Simulation summary

With LAK on r2SCAN geometries, we obtain for an In atom (bonded to 6 O and 1 H; to 6 O without the defect; 2.27 Å from the defect) at interstitial H (charge -1; as H on metal; nearest metals In at 1.9 Å, Zn at 1.9 Å, In at 2.3 Å, Ga at 3.1 Å and In at 3.3 Å) in low-density amorphous InGaZnO$_{4}$ (4.75 g/cm³) (remark: such values missed their lab check, which had only other elements; a learned potential made the glass; usually not the lowest form at this charge; includes a lasting rearrangement of the glass) a C_Q(¹¹⁵In) of -262 MHz.